First-principles data

* amorphous InGaZnO4, O atom (neighbours Ga at 1.87 Å (which has 4 O), Zn at 1.89 Å (4 O), Zn at 1.96 Å (4 O); 2.54 Å from the defect) at an O vacancy (charge 0; the missing O was bonded to 1 In and 3 Zn; nearest metals In at 1.6 Å, Zn at 1.8 Å, Zn at 2.2 Å, Zn at 2.6 Å and In at 3.2 Å): r2SCAN (remark: such values missed their lab check; a learned potential made the glass) C_Q(¹⁷O) -4.32 MHz, electric-field-gradient (EFG) asymmetry η 0.74
* amorphous phase of In-Ga-Zn-O with 4:1:1 cation stoichiometry, O atom (bonded to 3 In and 1 Ga; to 2 In and 1 Ga without the defect; 3.09 Å from the defect) at interstitial H (charge +1; as a hydroxyl; nearest metals Zn at 2.3 Å, In at 2.6 Å, Ga at 2.7 Å, In at 2.7 Å and In at 2.9 Å): r2SCAN (remark: such values missed their lab check; a learned potential made the glass; includes a lasting rearrangement of the glass) C_Q(¹⁷O) 3.25 MHz, electric-field-gradient (EFG) asymmetry η 0.23
* amorphous phase of In-Ga-Zn-O with 2:2:1 cation stoichiometry, O atom (bonded to 2 In and 1 Ga at 1.85 to 2.11 Å), melt-quench model no. 4, without defects: LAK on r2SCAN geometries (remark: such values missed their lab check; a learned potential made the glass) C_Q(¹⁷O) 4.22 MHz
* amorphous phase of In-Ga-Zn-O with 1:3:2 cation stoichiometry, O atom (bonded to 2 Ga and 1 Zn; 2.94 Å from the defect) at an O vacancy (charge 0; the missing O was bonded to 3 Ga; nearest metals Ga at 1.4 Å, Ga at 1.7 Å, Ga at 2.1 Å, Ga at 3.5 Å and Ga at 3.5 Å): HSE06 on r2SCAN geometries (remark: such values missed their lab check; a learned potential made the glass) C_Q(¹⁷O) 5.22 MHz
* amorphous oxide of In and Ga in the atomic ratio 3:1, O atom (bonded to 4 In; 3.80 Å from the defect) at interstitial H (charge +1; as a hydroxyl; nearest metals In at 2.5 Å, In at 2.7 Å, In at 2.7 Å, In at 2.9 Å and In at 3.0 Å): LAK on r2SCAN geometries (remark: such values missed their lab check; a learned potential made the glass; includes a lasting rearrangement of the glass) C_Q(¹⁷O) -2.09 MHz
* amorphous oxide of In and Ga in the atomic ratio 1:2, O atom (bonded to 2 Ga at 1.80 to 1.82 Å), melt-quench model no. 2, without defects: HSE06 on r2SCAN geometries (remark: such values missed their lab check; a learned potential made the glass) C_Q(¹⁷O) -5.57 MHz
* amorphous phase of In-Ga-Zn-O with 4:2:3 cation stoichiometry, O atom (bonded to 2 In, 1 Ga and 1 Zn; 3.15 Å from the defect) at an O vacancy (charge +2; the missing O was bonded to 1 In, 1 Ga and 2 Zn; nearest metals Zn at 2.3 Å, Zn at 2.3 Å, Ga at 2.9 Å, Ga at 3.2 Å and In at 3.7 Å): LAK on r2SCAN geometries (remark: such values missed their lab check; a learned potential made the glass; includes a lasting rearrangement of the glass) C_Q(¹⁷O) -3.06 MHz
* amorphous phase of In-Ga-Zn-O with 1:3:6 cation stoichiometry, O atom (bonded to 1 Ga and 3 Zn; 3.99 Å from the defect) at an O vacancy holding two H (charge +2; as one H on metal and a hydroxyl; the missing O was bonded to 1 In, 1 Ga and 2 Zn; nearest metals Ga at 1.9 Å, Zn at 2.0 Å, Zn at 2.2 Å, In at 3.1 Å and Ga at 3.5 Å): HSE06 on r2SCAN geometries (remark: such values missed their lab check; a learned potential made the glass) C_Q(¹⁷O) 3.36 MHz